Simulation summary

Task: estimate the r2SCAN meta-GGA result for a nearest-neighbor F_S–Nb_Mo pair in molybdenite (MoS₂) [#194] (2H polytype, at the measured lattice, charge 0, atom: S with 2 Mo at 2.41 to 2.42 Å and 1 Nb at 2.43 Å, 2.4 Å from the defect).
Answer: ground-state Bader charge of S -0.71 e and shift in the QTAIM atomic charge of S from its value in the defect-free crystal -0.08 e

Q: What does r2SCAN meta-GGA give for the S–vacancy complex in cubic W [#223] (energetically preferred W site, 8 W in the coordination shell of S)?
A: The partial charge on sulfur from Bader analysis is -1.06 e and the Bader atomic volume of sulfur is 15.1 Å³.

Task: estimate the r2SCAN meta-GGA result for Cu on Ga's site next to S on As's site in zinc-blende GaAs [F-43m] (charge -1, atom: S with 1 Cu at 2.35 Å and 3 Ga at 2.42 Å, part of the defect).
Answer: ground-state Bader charge of S -0.85 e

Task: estimate the r2SCAN on r2SCAN+rVV10 geometries result for an S atom (bonded to 4 Mo of the surface) of adsorbed atomic S on pristine Mo(110) (adsorbate coverage of 0.89 per nm²).
Answer: ground-state Bader charge of S -0.89 e, atoms-in-molecules (AIM) charge on S with the core vacancy present and its charge counted -0.67 e and adsorbate's uptake of Bader electrons in response to core ionisation (overstates the charge transfer) 0.78

Q: What does rev-vdW-DF2 give for the transition-state structure for S diffusing into the Rh(110) slab (S areal density 1.6 nm⁻², path endpoints: lowest-energy subsurface sites ≤ 2.15 Å and 2.15–4.3 Å deep) (remark: the saddle leads to a state with a displaced host atom)?
A: The net charge on sulfur (Bader partitioning) is -0.15 e.

Q: What does r2SCAN meta-GGA give for one additional S atom incorporated in an amorphous TiSi matrix (in one cell, at the highest saddle of the easiest endless path, with nearby atoms Si 2.20, Ti 2.25, Ti 2.32, Ti 2.33 Å away) (remark: a learned potential made the glass)?
A: The S net atomic charge (Bader partitioning) is -1.41 e, the approximate partial volume of S is 23.8 Å³ and the largest single-atom displacement in the host matrix (species: Si) is 0.82 Å.

Q: What does r2SCAN meta-GGA give for a nearest-neighbor S_N–Sc_Ga pair in GaN (charge +1, atom: S with 3 Ga at 2.25 to 2.26 Å and 1 Sc at 2.48 Å, part of the defect)?
A: The ground-state Bader charge of S is -1.06 e.

Task: estimate the r2SCAN meta-GGA result for the Sn_Zn defect in cubic ZnS (defect charge of +2).
Answer: mean Bader charge on 4 S atoms at 2.4 Å from the defect centre -0.87 e and mean Bader charge on 11 Zn atoms at 3.9 Å from the defect centre 0.94 e